{"compound": "InTe2", "space_group": "C2/m", "method": "DFT-r2SCAN", "remark": "doubtful: it relaxed to a cell whose proportions differ from the given one's by over 8%", "formation energy per atom [eV atom⁻¹]": -0.29}